[DFT-PBEsol] Si GB diffusion, Σ13 (431)[1̄11] symmetric tilt boundary in bcc Mo (remark: the same calculation in r2SCAN missed its lab check): segregation energy from its most stable site in bulk Mo (negative if bound) = -0.69 eV